Simulation summary

amorphous InGaZnO4 of low density (4.75 g/cm³), O atom (bonded to 3 In; 3.56 Å from the defect) at interstitial H (charge +1; as a hydroxyl; nearest metals Zn at 2.4 Å, Zn at 2.4 Å, Ga at 2.7 Å, In at 2.9 Å and Zn at 3.4 Å); r2SCAN (remark: such values missed their lab check; a learned potential made the glass); NQCC C_Q for ¹⁷O: 4.78 MHz; asymmetry η<sub>Q</sub> of the quadrupole coupling tensor: 0.24